We ran GGA-PBE on NiO₉P₃Rb (space group #146) and found that its density is 2.858 g/cm³, its mean distance to the nearest neighbour is 1.669 Å, its lattice constant a is 10.28 Å, its lattice constant c is 7.258 Å and its mean distance from the Rb site to its 9 nearest neighbours is 3.027 Å. In experiments on it, a = 10.161, c = 7.138 Å (rhombohedral).
When AlGaSb₂ (space group #160) is calculated with GGA-PBEsol, the density is 4.873 g/cm³, the mean distance to the nearest neighbour is 2.655 Å, the lattice constant a is 4.344 Å, the lattice constant c is 21.28 Å and the mean distance from the Sb site to its 4 nearest neighbours is 2.660 Å.